Calculated properties

According to SevenNet-0 (machine-learned potential), Ca2H3PO6 (P-62m) has a heat of formation of -2.0 eV atom⁻¹.
At the GGA-PBEsol level, In3AsSb2 (No. 156) shows a heat of formation of -0.1 eV atom⁻¹.
At the GGA-PBEsol level, Cu4ScGa3O8 (P-3m1) shows a heat of formation of -1.6 eV atom⁻¹.
At the GGA-PBEsol level, Ni2PdCuSn4 intermetallic (No. 10) shows a heat of formation of -0.3 eV atom⁻¹.
According to r²SCAN, TiMo intermetallic (No. 221) has a heat of formation of 0.0 eV atom⁻¹.
According to GGA-PBEsol, the zirconium niobium carbide ZrNbC2 (No. 166) has a heat of formation of -0.8 eV atom⁻¹.
At the MACE-MPA-0 (machine-learned potential) level, the barium aluminum ruthenium oxide BaAl2RuO6 (No. 11) shows a heat of formation of -2.3 eV atom⁻¹.
According to PET-OMat-S (machine-learned potential), Ni2Ru2SiGe (No. 156) has a heat of formation of -0.3 eV atom⁻¹.
According to GGA-PBEsol, Pb4GeSn3 (P2) has a heat of formation of 0.2 eV atom⁻¹.
According to GGA-PBEsol, SrCaPb2S6 (I-42m) has a heat of formation of -0.8 eV atom⁻¹.
At the GGA-PBEsol level, the magnesium mercury zinc telluride MgHgZnTe3 (No. 21) shows a heat of formation of -0.4 eV atom⁻¹.
At the GGA-PBEsol level, the scandium indium oxide ScInO3 (No. 221) shows a heat of formation of -1.9 eV atom⁻¹.
According to GGA-PBE, PtPdGeSi (No. 6) has a heat of formation of -0.5 eV atom⁻¹.
At the PET-MAD-S 1.6 (machine-learned potential) level, Ga4AsSb3 (Amm2) shows a heat of formation of -0.3 eV atom⁻¹.
At the MACE-MPA-0 (machine-learned potential) level, the lanthanum bismuth telluride LaBiTe3 (No. 63) shows a heat of formation of -0.8 eV atom⁻¹.
At the GGA-PBE level, CaH4As2O8 (P-1) shows a heat of formation of -1.4 eV atom⁻¹.